DFT results

the aqueous cleavage of the Si-Si bond of SiH(OSiH3)(SiH3)-SiH3 (a cluster model of silicon's native oxide) by water (helped by H3PO4) (3 further explicit waters, etchant at 1 mol/L, associative path) was studied in PBE0-D3(BJ)/SMD//B3LYP-D4 (remark: this method missed its lab check), where its Gibbs energy barrier at 25 °C (largest rise from the reactants or any minimum reached first) equals 122.2 kJ/mol and its log10 of the Eyring rate per bond in s⁻¹ (25 °C, 1 mol/L of etchant) equals -8.6.